{"compound": "TiSiCO6", "space_group": "P2", "method": "LAK", "electron effective mass [electron masses]": 2.86}